Simulation summary

HgTe$_5$ [P3$_2$21, #154], temperature: 300, bands: hse06, carriers: electrons, doping: 19 by phonons at Γ and the response to a field (r2SCAN+rVV10) -> low-frequency dielectric constant used as input to AMSET 35.8, effective polar phonon energy 11 meV
Ag$_3$CuSi$_2$Te$_6$ [P$\bar{1}$, #2] by phonons at Γ and the response to a field (r2SCAN+rVV10) -> low-frequency dielectric constant used as input to AMSET 11.4, effective polar phonon energy 15 meV